{"compound": "Pd6Ge2Si", "space_group": "P-62m", "system": "P-62m atomic arrangement with 50% mixed pairs", "method": "PBE", "electronic density of states near the Fermi level (within about 0.4 eV) [states/eV per atom]": 0.244}
{"compound": "ScTaCO", "space_group": "P-6m2", "method": "PBEsol", "V/N [Å^3/atom]": 11.3}